Computed values

reaction SO2Cl2(g) + e⁻ → SO2Cl(g) + Cl⁻(g) by CCSD(T)//ωB97X-D3(BJ) (remark: not checked against measurements) -> thermochemical threshold energy at 0 K -0.99 eV
a-SiCN:H with 39 at.% H (modeled as Si36N22C28H54), one CH4 molecule, bottleneck in one amorphous cell, ringed by 12 Si, 5 C and 7 N atoms, centred 1.4 Å from the closest atom of the unperturbed matrix, shortest contact d(H–H) = 1.85 Å by rev-vdW-DF2 on r2SCAN+rVV10 geometries (remark: not checked against measurements; the glass is a bond-switching model) -> barrier to permeation (highest point of the easiest path through the glass, relative to the free gas) 1.88 eV, barrier to diffusion (highest point of the easiest path through the glass, relative to the lowest site) 2.26 eV
gaseous WOF2, name: difluorooxotungsten by ωB97M-V//ωB97X-D3(BJ) -> W 5d share of the orbital emptied by vertical ionization 62 %, W 6s share of the orbital emptied by vertical ionization 34 %, root-mean-square radius of the orbital emptied by vertical ionization 1.4 Å
dipolar dissociation (DD) channel e⁻ + IrCl3(NH2) → Cl⁻ + [IrCl2(NH2)]⁺ + e⁻ (gas phase) by ωB97M-V//ωB97X-D3(BJ) (remark: not checked against measurements) -> thermochemical threshold energy at 0 K 7.42 eV
adsorption layer of NH on the (10-11) facet of epsilon-phase TaN with nitrogen termination, surface cell area 1.12 nm² by rev-vdW-DF2 (remark: not checked against measurements; the surface itself rearranges; a forced packing, past saturation; lies above a mixture of thinner and denser layers in rev-vdW-DF2) -> mean formation energy per adsorbate (14.3 per nm², against NH3(g) and H2(g)) 0.36 eV
polar orthorhombic (space group No. 29) Hf0.5Zr0.5O2 co-substituted with La (6.25% of cation sites) and Si (3.12% of cation sites) plus compensating O-site vacancies (1.56% of O sites), zero external stress, one Zr15Hf14La2SiO63 SQS supercell, one domain, index 1 for the long axis and 3 for the polar axis, pointing along P relative to fluorite by r2SCAN (remark: not checked against measurements) -> elastic constant C11 313 GPa, elastic constant C22 348 GPa, elastic constant C33 344 GPa, elastic constant C23 124 GPa, elastic constant C13 106 GPa, elastic constant C12 120 GPa
polar orthorhombic (space group No. 29) HfO2 co-substituted with Al (6.25% of cation sites) and Ti (3.12% of cation sites) plus compensating O-site vacancies (1.56% of O sites), 0 GPa, one Hf29Al2TiO63 quasirandom supercell, spatially uniform +P to −P switching, cross-plane oxygen motion through Pbcm by r2SCAN+rVV10 -> volume per cation site (at the transition state) 31.95 Å³, calculated band gap (at the transition state) 3.51 eV
amorphous Ta2O5 with 4.7 OH per 100 Å² of surface, reaction O-H* + Ru(acac)3 → O-Ru(acac)2* + Hacac (Ru(acac)3 = tris(acetylacetonato)ruthenium), 1.27 nm² supercell by rev-vdW-DF2//r2SCAN+rVV10 (remark: r2SCAN+rVV10 missed its lab check on barriers; crowded by its periodic images; one patch of a glass that a learned potential made; the slab has a lower form) -> activation barrier (from the adsorbed state) 1.65 eV, transition-state energy (relative to the separated reactants) -0.03 eV
elementary step SiCl2N(CH3)2* + * → SiClN(CH3)2* + Cl* on tetragonal WSi2(112) with Si termination by rev-vdW-DF2 (remark: not checked against measurements) -> reaction energy (each species adsorbed separately) -0.08 eV
monoclinic HfO2 (P21/c), Zr on Hf's site next to a vacancy of O, on the O site with 3 Hf neighbours at a mean 2.08 Å, net spin 1 μB at charge +1 and 0 μB at charge 0, in a metastable form at charge 0 by r2SCAN (remark: such values missed their lab check) -> relaxation energy (charge +1, from the geometry of charge 0) 0.97 eV, Huang Rhys factor (charge +1, from the geometry of charge 0) 30, effective phonon energy (charge +1, along the +1/0 configuration coordinate) 26 meV, relaxation energy (charge 0, from the geometry of charge +1) 0.89 eV, Huang Rhys factor (charge 0, from the geometry of charge +1) 29, effective phonon energy (charge 0, along the +1/0 configuration coordinate) 24 meV
loss of a C atom from CNH* to the Mo(110) surface, leaving NH* + C* by harmonic transition-state theory on RPBE//rev-vdW-DF2 -> log10 of the forward rate constant in s⁻¹ (200 °C) 3.3, log10 of the forward rate constant in s⁻¹ (300 °C) 5.0, log10 of the forward rate constant in s⁻¹ (400 °C) 6.3, log10 of the backward rate constant in s⁻¹ (300 °C, per site at unit coverages) -3.7
amorphous In-Ga-Zn oxide (In:Ga:Zn = 1:3:2), O atom (bonded to 2 Ga and 1 Zn at 1.85 to 2.06 Å), defect-free, quenched sample 4 by r2SCAN (remark: such values missed their lab check; a learned potential made the glass) -> quadrupole coupling C_Q of ¹⁷O -4.42 MHz, field-gradient asymmetry η 0.63
Pd2SrAs2 (I4/mmm), r2SCAN-relaxed structure by r2SCAN with spin–orbit coupling -> ballistic conductance per area (across the (001) plane) 0.589 ×10¹⁵ S/m², ballistic conductance per area (across the (100) plane) 0.457 ×10¹⁵ S/m², ballistic conductance per area (across the (110) plane) 0.454 ×10¹⁵ S/m², ballistic conductance per area (across the (101) plane) 0.476 ×10¹⁵ S/m², ballistic conductance per area (across the (111) plane) 0.466 ×10¹⁵ S/m²
amorphous Al2O3 with 7.2 OH per 100 Å² of surface, H2 adsorbed on a full inhibitor layer of bis(dimethylamino)dimethylsilane (bound by SiMe2(NMe2)2 + H* → SiC4H12N* + C2H7N; 1.8 per nm²), 1.11 nm² slab cell, gas phase at 10 Pa by transition-state theory on HSE06-D3(BJ)//r2SCAN+rVV10 (remark: r2SCAN+rVV10 missed its lab check on layers' densities and losses; one patch of a glass that a learned potential made; the slab has a lower form) -> log10 of the equilibrium fractional coverage by the intact molecule, ignoring reactions (250 °C) -9.0
zinc-blende ZnSe (F-43m), H on Se's site, with the pure elements as reservoirs by rev-vdW-DF2 with HSE06 band edges (remark: not checked against measurements) -> formation energy with Fermi level in mid gap 2.78 eV, most stable charge with Fermi level in mid gap 1 e
elementary step Zn(C2H5)* → Zn* + C2H5* on the (111) surface of iridium by RPBE//rev-vdW-DF2 (remark: no saddle, as the path falls straight to the products) -> energy of the proposed path's top above the adsorbed reactant 0.65 eV